Simulation summary

formula	space group	system	functional	result
ZrNbN2	No. 123	+2.25% shear strain between [110] and [001]	DFT-HSE06	density of states within about 0.2 eV of the Fermi energy 0.368 states/eV per atom; Fermi-surface average of vF 9.610 10⁵ m/s; strain energy Es 2.339 meV per atom; σ_shear 2.964 GPa
MgTi2C	No. 160	-	rMS-RPBEl	density of states within about 0.2 eV of the Fermi energy 0.658 states/eV per atom; Fermi-surface average of vF 2.971 10⁵ m/s